{"compound": "hcp iridium", "space_group": "P63/mmc, no. 194", "system": "(10-10)-oriented surface, 9.5 Å thick layer", "method": "DFT (PBE)", "surface formation energy [J/m2]": 2.21}
{"compound": "bcc iron", "space_group": "Im-3m, no. 229", "system": "(111)-oriented surface, 8.2 Å thick layer", "method": "DFT (PBEsol)", "remark": "doubtful: it includes the strain energy of another functional's geometry", "surface formation energy [J/m2]": 3.11, "measured": "Fe (Im-3m): mean surface energy = 2 J/m² (rounded value)"}
{"compound": "Ge2NPO", "space_group": "Cc, no. 9", "system": "(010)-oriented surface, 6.2 Å thick layer", "method": "DFT (PBEsol)", "surface formation energy [J/m2]": 0.72}
{"compound": "PtPd2Ni3Si3", "space_group": "Amm2", "system": "(010) surface, 5.3 Å film", "method": "r2SCAN meta-GGA", "remark": "doubtful: it includes the strain energy of another functional's geometry", "surface formation energy [J/m2]": 1.81}
{"compound": "costibite cobalt antimony sulfide", "space_group": "Pmn21, no. 31", "system": "(100)-oriented surface, 7.2 Å thick layer", "method": "DFT (PBE)", "surface formation energy [J/m2]": 0.97}
{"compound": "GaInP2", "space_group": "P3m1, no. 156", "system": "(11-20)-oriented surface, 8.0 Å thick layer", "method": "DFT-LDA", "remark": "doubtful: it includes the strain energy of another functional's geometry", "surface formation energy [J/m2]": 0.73}
{"compound": "TiHf2NbC4", "space_group": "C2/m", "system": "(010) surface, 6.4 Å film", "method": "DFT (PBEsol)", "surface formation energy [J/m2]": 3.69}
{"compound": "AlGaInP3", "space_group": "P3m1, no. 156", "system": "(11-20)-oriented surface, 4.0 Å thick layer", "method": "WC", "remark": "doubtful: it includes the strain energy of another functional's geometry", "surface formation energy [J/m2]": 0.69}
{"compound": "GaScN2", "space_group": "Fd-3m, no. 227", "system": "(001)-oriented surface, 10.9 Å thick layer", "method": "DFT (PBE)", "remark": "doubtful: it includes the strain energy of another functional's geometry", "surface formation energy [J/m2]": 0.82}
{"compound": "marcasite-type iron diselenide", "space_group": "Pnnm, no. 58", "system": "(010)-oriented surface, 5.8 Å thick layer", "method": "DFT (PBE)", "remark": "doubtful", "surface formation energy [J/m2]": 0.91}
{"compound": "CuO (cupric oxide)", "space_group": "P42/mmc, no. 131", "system": "(101)-oriented surface, 7.7 Å thick layer", "method": "PET-OMat-S (machine-learned potential)", "surface formation energy [J/m2]": 0.67}
{"compound": "ZnPdTi2", "space_group": "P4/mmm, no. 123", "system": "(110)-oriented surface, 9.0 Å thick layer", "method": "DFT (PBE)", "remark": "doubtful: it includes the strain energy of another functional's geometry", "surface formation energy [J/m2]": 1.52}
{"compound": "wurtzite CdSe", "space_group": "P63mc", "system": "(10-10) surface, 3.7 Å film", "method": "DFT (PBE)", "remark": "doubtful: it includes the strain energy of another functional's geometry", "surface formation energy [J/m2]": 0.19}
{"compound": "Hf2S (dihafnium sulfide)", "space_group": "P63/mmc, no. 194", "system": "(10-10)-oriented surface, 11.7 Å thick layer", "method": "revPBE", "remark": "doubtful: it includes the strain energy of another functional's geometry", "surface formation energy [J/m2]": 2.00}
{"compound": "MnFeAl2Sn2", "space_group": "P-4m2", "system": "(001) surface, 17.9 Å film", "method": "DFT (PBE)", "remark": "doubtful: it includes the strain energy of another functional's geometry", "surface formation energy [J/m2]": 0.86}
{"compound": "NiWO4 (nickel tungstate)", "space_group": "P2/c, no. 13", "system": "(001)-oriented surface, 9.9 Å thick layer", "method": "revPBE", "remark": "doubtful: it includes the strain energy of another functional's geometry", "surface formation energy [J/m2]": 0.81}